compound & space group & system & functional & result \\
\hline
CdZnGe2As4 & I-4 & wavelength: 850, thickness: 800, diameter: 10, bias: 2.8, gap: HSE06, bands: hse06 & a photodiode's simulation (drift-diffusion, with HSE06's gap and carriers and r2SCAN+rVV10's spectrum) & photodiode bandwidth 95.52 GHz; quantum efficiency at 850 nm 96 %; bandwidth-efficiency product 91.90 GHz; saturation current density 35510.2 A/cm² \\
TiRu2O6(100) slab & P2_1/c & - & r²SCAN & surface energy 1.39 J/m2 \\
LiMgSb & P4/nmm & temperature: 900, bands: hse06, carriers: holes, doping: 19 & AMSET without the carriers' screening of phonons (r2SCAN's bands fitted to HSE06's, with spin-orbit coupling) & mobility of holes at 900 K by AMSET 6 cm²/(V s); mobility of holes at 900 K by AMSET along the second-best axis 7 cm²/(V s); share of polar phonons in the pure crystal's scattering of holes at 900 K 93 %; rate at which polar phonons scatter holes in the pure crystal at 900 K 557.6 per ps; mobility with 10¹⁹ holes per cm³ at 900 K by AMSET 6 cm²/(V s); conductivity with 10¹⁹ holes per cm³ at 900 K by AMSET 9 S/cm \\
Ni4V2O9 & P-3c1 & - & r2SCAN+U & shear modulus 73 GPa; Young's modulus 194 GPa \\
KLi2Ba3Ag2Po2Te6 & Cmm2 & - & r2SCAN+rVV10 & contrast of the reflectance between polarisations at 633 nm 32 points; redness a* less yellowness b* 35 \\
Eu2AgInAs2H2 & P-4m2 & - & r²SCAN & largest atomic moment 6.64 μB; magnetisation 1.07 T; lead of parallel spins over the best other order 6 meV per magnetic atom \\
BaCa6Mg3Sn2Si6O24 & P-3 & - & r2SCAN+rVV10 & net magnetic moment 0.00 μB/atom \\
Zr5Te4(110) slab & I4/m & - & r²SCAN & work function 3.57 eV \\